Calculated properties

compound  case  theory  minimum Hg–O_carboxyl bond distance [Å]  maximum Hg–O(carboxyl) bond distance [Å]  Hg–OH bond length [Å]  Hg–O(water) bond distance [Å]
[Hg(C2O4)(OH)(H2O)]⁻(aq)  distorted seesaw, singlet, ligand bound by 2 carboxyl O; ligand, in any protonation state: oxalate  B3LYP-D4/C-PCM with no outer waters  2.106  2.491  2.026  2.737